| Formula | Case | Functional | Remark | Result |
|---|---|---|---|---|
| dissociation of adsorbed cyclo[CH2CH2CHCHCH] into adsorbed cyclopentadiene and H on the Al-terminated (110) surface of Al3Ta | - | harmonic transition-state theory on RPBE//rev-vdW-DF2 | - | log10 of the forward rate constant in s⁻¹ at 200 °C 0.1; log10 of the forward rate constant in s⁻¹ at 300 °C 2.4; log10 of the forward rate constant in s⁻¹ at 400 °C 4.0; 300 °C reverse rate constant per site at unit coverages, log10(k/s⁻¹) 8.8 |
| [Al(H2O)6]3+ + C3H5O3- = [Al(C3H5O3)(H2O)4]2+ + 2 H2O (aqueous) | ligand, in any protonation state: L-lactate | ωB97M-V/SMD//B3LYP-D4 with 12 explicit outer waters plus a DLPNO-CCSD(T) correction found without them | the same calculation in ωB97M-V/SMD missed its lab check; the method's mean absolute error on like measurements is 2.3 log units | log₁₀ K_bind (25 °C) 6.6 |